DFT results

Task: estimate the ωB97M-V//ωB97X-D3(BJ) result for the electron-impact fragmentation of CHBr gas into the cation CBr⁺ and the atomic anion H⁻ (remark: not checked against measurements; a ground state's spin is unsure).
Answer: thermochemical threshold energy at 0 K 11.37 eV

Task: estimate the B2GP-PLYP-D3(BJ)//ωB97X-D3(BJ) result for the gas-phase dissociative electron attachment e⁻ + TiCl(NMe2) → TiCl + NMe2⁻ (remark: not checked against measurements).
Answer: thermochemical threshold energy at 0 K 3.17 eV